First-principles data

MoSe2, P replacing Se (PSe) in a sheet, 12.5% P; PW91 (remark: doubtful); work function Φ: 5.4 eV